Compound & System & Method & Remark & Core-level Ti 2p3/2 binding-energy shift (relative to the substrate's own line) [eV] & Initial-state part of the Ti 2p3/2 shift (relative to the substrate's own line) [eV] & Final-state (screening) part of the Ti 2p3/2 shift (relative to the substrate's own line) [eV] \\
\hline
clean TiN(100) surface & surface Ti atom (bonded to 5 N, and to S of the adsorbate; level with the adsorbate-free surface's top heavy atom; one of 2 alike) beside the adsorbed product of the step H2S → SH* + H* (H2S dissociates at a bond to H), surface concentration Γ = 0.86 nm⁻² & r2SCAN ΔSCF on r2SCAN+rVV10 geometries & its lab check passed, but had no case like this; the product may have lower forms & 0.31 & 0.43 & -0.12 \\